DFT results

Formula & Space group & System & Method & Result \\
\hline
Cu (copper) & Fm$\bar{3}$m & vacancy-mediated migration of Ru, substitutional on the Cu site, paired with V_Cu & PBEsol on r2SCAN geometries & magnetic moment of Ru at the transition state 0.0 μ_B \\
Ti$_2$N (dititanium nitride) & P4$_2$/mnm & vacancy-mediated migration of Ru, substitutional on the Ti site, paired with V_Ti & DFT (r2SCAN) & magnetic moment of Ru at the transition state 0.64 μ_B; saddle-point relaxation volume -1.5 Å^3; closest Ru-N contact in the saddle-point configuration 2.08 Å; closest Ru-Ti contact in the saddle-point configuration 2.51 Å \\